First-principles data

According to mBJ, RbZnP (P4/nmm) (on the lattice of KZnP) has a theoretical E_g^dir of 1.222 eV. According to r2SCAN meta-GGA, FeGe2 (I4/mcm) (+1.6% biaxial strain in the (110) plane) has an average volume per atom of 14.8 Å3/atom. At the MACE-MPA-0 (machine-learned potential) level, FePtNi10 (C2/m) shows a transverse elastic wave velocity in the polycrystal of 3.035 km/s and a Debye temperature from elastic constants of 448.1 K. According to rVV10, ordered ReS₁.₂₅Se₀.₇₅ (Cm) has an average volume per atom of 19.5 Å3/atom. At the r2SCAN meta-GGA level, Co₄Ni (Immm) (under biaxial strain of -1.2% in the (100) plane) shows an average volume per atom of 10.6 Å3/atom. At the rVV10 level, CrAsS₄ (C2/m) shows a bulk modulus B_0 of 45 GPa. According to DFT (PBEsol), Ba₂LaNbO₆ (C2/m) (under uniaxial strain of +2% in the [100] direction, other dimensions fixed) has an elastic strain energy of 4.012 meV per atom and a σ (uniaxial, tension positive) of 3.963 GPa. According to WC, TaZnGa₂ (P4/mmm) has a theoretical bandgap energy of 0.00 eV. According to G0W0+BSE, ordered ZnIn₀.₅Al₁.₅O₄ (R3̄m) has a 589 nm refractive index with excitonic contributions included of 1.826. According to HSE06 hybrid DFT, Cu₃As (Pm3̄m) has a frequency of the lowest Γ-point optical mode (negative values denote imaginary frequencies) of -74.70 cm⁻¹. At the DD-r²SCANH+SOC level, GaSc3InN5 (Imm2) shows a theoretical bandgap energy of 2.34 eV. At the r2SCAN meta-GGA level, ordered Sn₁.₅Si₁.₅Pb (Amm2) shows a near-Fermi-level density of states (DOS, window half-width ≈ 0.2 eV) of 0.102 states/eV per atom. At the PET-OMAD-S (machine-learned potential) level, ordered Sc₀.₅Ga₀.₅N (Cm) (-2% uniaxial strain parallel to [010]) shows a frequency of the lowest Γ-point optical mode (negative values denote imaginary frequencies) of 130.6 cm⁻¹. At the r2SCAN meta-GGA level, YZrGe (P4/nmm) shows a formation energy from the elements of -0.83 eV per atom. At the r2SCAN meta-GGA level, Mg4ZnO5 (R3m) shows an effective mass of electrons of 0.35 mₑ. At the PET-OMAD-S (machine-learned potential) level, Li3Tl (Fm-3m) (+1% biaxial strain in the (111) plane, other dimensions held) (remark: without LO-TO splitting) shows a highest phonon wavenumber at q = 0 (without LO–TO splitting) of 342 cm⁻¹. At the HSE06 hybrid DFT level, ZrNbMoCu (F4̄3m) (remark: without LO-TO splitting) shows a highest phonon wavenumber at q = 0 (without LO–TO splitting) of 212 cm⁻¹. At the r2SCAN meta-GGA level, Ag₂Au₂SnPbO₄ (C2) (under biaxial strain of -1% in the (001) plane) shows a cell parameter a of 8.304 Å, a b-axis lattice constant of 9.012 Å, a lattice parameter c of 6.036 Å, a D_calc of 9.661 g/cc, an average nearest-neighbor distance of 2.095 Å and a shortest O nearest-neighbour distance of 2.041 Å. According to MACE-MPA-0 (machine-learned potential), ordered In₀.₇₅Ga₀.₂₅P₀.₇₅Sb₀.₂₅ (R3m) has a G_VRH of 26.75 GPa, a Hill Young's modulus E_H of 70.19 GPa, a C11 of 103.9 GPa, a C12 of 44.55 GPa, a C13 of 37.92 GPa and a C33 of 111.4 GPa. According to r2SCAN meta-GGA, Ni2Co3Pd (P-6m2) (-1.5% biaxial strain in the (11-20) plane) has a net magnetization of 1.25 μ_B/atom. According to PET-OMat-S+D3(BJ) (machine-learned potential), Ba₃SeO₆ (R3̄) has a C44 of 37.45 GPa, a Hill-averaged Poisson ratio of 0.377, a polycrystalline longitudinal sound velocity of 4.731 km/s, a transverse elastic wave velocity in the polycrystal of 2.102 km/s and a Debye temperature from elastic constants of 279.2 K. According to BEEF-vdW, Ta2Nb2AsN3 (Pmm2) (remark: doubtful: the gap is so narrow that the bands may be crossed or inverted) has a theoretical bandgap energy of 0.08 eV. At the PBEsol+DMFT level, Zr₄NiSi (I422) shows a max. long-lived d moment (PM state) of 0.052 Bohr magnetons, a largest unscreened (instantaneous) d-shell local moment of 1.048 Bohr magnetons and a m*/m_band of 1.039. According to DFT (PBEsol), Zn₃Al₅ (Cmmm) has a formation energy from the elements of 0.03 eV per atom. At the WC level, Mo4WRu3 (I4/mmm) shows a near-Fermi-level density of states (DOS, window half-width ≈ 0.2 eV) of 1.399 states/eV per atom. According to DFT (PBEsol), Ca₃PbS₄ (P4/mmm) (remark: without LO-TO splitting) has a highest phonon wavenumber at q = 0 (without LO–TO splitting) of 275 cm⁻¹. According to LDA (VWN), VFePtPd (I4̄m2) (remark: doubtful) has a net magnetization of 0.38 μ_B/atom. According to TASK, Bi2SiO5 (Cmc21) (-1% uniaxial strain along [100]) has a theoretical E_g^dir of 4.207 eV. At the r2SCAN meta-GGA level, wolframite-type InVO₄ (P2/c) shows a D_calc of 5.766 g/cc, an average nearest-neighbor distance of 1.839 Å, a cell parameter a of 4.745 Å, a b-axis lattice constant of 5.636 Å, a lattice parameter c of 4.953 Å and an angle β between the conventional lattice vectors a and c of 92.21 °. Experiment gives InVO4 (phase not stated) a density of 4.61 g/cm³ (crystalline phase). According to SevenNet-l3i5 (machine-learned potential), Ba2IrZnN (P4/mmm) has a formation energy from the elements of -0.31 eV per atom. According to MS0, CaTiSb₂ (R3m) has a near-Fermi-level density of states (DOS, window half-width ≈ 0.2 eV) of 0.373 states/eV per atom and an avg. Fermi velocity v_F of 4.354 10⁵ m/s. According to MACE-MPA-0 (machine-learned potential), ZnHfO₃ (R3̄) has a G_VRH of 24.77 GPa, a Hill Young's modulus E_H of 70.52 GPa, a C11 of 268.1 GPa, a C12 of 148.3 GPa, a C13 of 89.87 GPa and a C33 of 212.3 GPa.